At the revTPSS level, ordered AlSb0.25As0.75 (P-43m, No. 215) (+2.25% biaxial strain in the (001) plane) shows an atomic volume of 25.0 A^3/atom. According to WC, ordered PbZr0.5Ti0.5O3 (P4/mmm, No. 123) (started as Pmmm) has a relative energy E_rel (reference: P4/mmm structure) of 0.00 meV atom⁻¹. According to MACE-MPA-0 (machine-learned potential), TaNbN2 (Amm2) (-0.5% uniaxial strain along [100]) has an atomic volume of 10.8 A^3/atom. According to MACE-MPA-0 (machine-learned potential), Ru3Sr2BaO9 (P4/mmm, No. 123) has an elastic stiffness coefficient c44 of 66.16 GPa, a Poisson's ratio (Hill) of 0.343, a speed of sound (longitudinal, polycrystalline) of 6.123 km s⁻¹, a transverse acoustic velocity vT in polycrystalline form of 2.997 km s⁻¹ and a θD^el of 427.6 K. According to vdW-DF-C09, ScInAsI (P-6m2, No. 187) (at 3 GPa) has a density of electronic states g(E) within roughly 0.2 eV on either side of the Fermi level of 0.506 states/eV per atom. According to PBE+U, NiRb2F5 (Cmcm, No. 63) has a heat of formation of -2.52 eV atom⁻¹. According to PBE, ordered SrZr0.5Ti0.5O3 (Pmm2, No. 25) has an effective mass of electrons of 0.81 mₑ. At the revTPSS level, SrFeCO2 (P4/mmm) (-4.5% uniaxial strain along [001]) shows a magnetization M of 0.33 Bohr magnetons per atom. According to LAK, Ru2C3 (P6_3/mmc, No. 194) (on the lattice of Ru2B3) has a density of electronic states g(E) within roughly 0.2 eV on either side of the Fermi level of 0.658 states/eV per atom. According to PET-OMat-S (machine-learned potential), Ga5ScN6 (Cm) has an incompressibility of 159 GPa. At the LAK level, ordered In0.5Sc0.25Al0.25N (Cm, No. 8) (on the lattice of In2GaAlN4) shows a calculated band gap Eg of 2.08 eV. According to r2SCAN, LuBiTi2O6 (P4/mmm) (at 6 GPa) has a calculated band gap Eg of 0.00 eV.